First-principles data

r2SCAN+rVV10 run on Ag2GeTe3 [Cmc21], temperature: 300 finished: κL,c(300 K) from DFT (r2SCAN) + phonon BTE = 0.50 W/(m K)